Computed values

formula, space group, case, functional, remark, result
FeIO6Rb, P312, -, rMS-RPBEl, doubtful, hole effective mass mh* harmonically averaged over directions 3.438 m0
Fe2O7P2, C2/m, "phosphorus-site antimony, site fraction 1/6", PBEsol, "doubtful: the cells may differ in a second way, such as a distortion that only some of them made, so their differences needn't come from the stated change", computed largest eigenvalue gap in the neighborhood of the Fermi level 0.211 eV; computed highest occupied to lowest unoccupied eigenvalue gap 0.062 eV
M-type GdTaO4, C2/c, "Rh substituting for Ta, 1 in 4", HSE06, doubtful: it includes the strain energy of another functional's geometry, substitutional energy 9.93 eV
Al4Co5Nb, P4/mmm, -, vdW-DF3-opt2, -, N(E) within ~0.4 eV of EF 0.496 states/eV per atom
Cu4MoPt5, P4/mmm, -, EAM (force field), -, atomic volume 13.4 Å^3/atom
In3NiRh2Y3, P31m, "yttrium-site scandium, site fraction 1/9", r2SCAN, -, cell parameter a 7.501 Å; lattice parameter c 3.770 Å; average distance from the dopant site to its 11 nearest neighbors 3.065 Å; ΔV/V (per-atom volumes) -1.199 %
CdSe4TeZn4, R3m, -, Stillinger-Weber (force field), without LO-TO splitting, highest optical phonon frequency at Γ 326 cm⁻¹
(100) ordered In0.5Al0.5S surface, C2, 5.0 Å thick, PBEsol, -, electron affinity (EA) 2.97 eV
α-B2Mo, P6/mmm, "molybdenum-site antimony, site fraction 1/18", r2SCAN, -, substitutional energy 6.26 eV
BGaIn2P4, Pm, "phosphorus-site arsenic (site 4 of 4), site fraction 1/16", LDA, -, substitutional energy -0.14 eV
In3Ga3STe5, -, sheet, sX-LDA, doubtful, IP 5.74 eV
B4NiPd7, Cm, -, r2SCAN, -, N(E) within ~0.4 eV of EF 0.274 states/eV per atom
MgRu2Al3, P4/mmm, "Pb substituting for Mg, 1 in 9", r2SCAN+rVV10, -, N(E) within ~0.4 eV of EF 0.234 states/eV per atom
GeNi3Si, P-6m2, -, r2SCAN, -, computed band-gap energy 0.00 eV
RbK5As2, P3m1, -, HSE06, -, computed largest eigenvalue gap in the neighborhood of the Fermi level 0.625 eV; computed highest occupied to lowest unoccupied eigenvalue gap 0.625 eV
TiPt3S8, P-3m1, "neutral S vacancy (site 2 of 4), 48-atom cell, from the pure elements", optB88-vdW, doubtful: it includes the strain energy of another functional's geometry, energy of formation 1.97 eV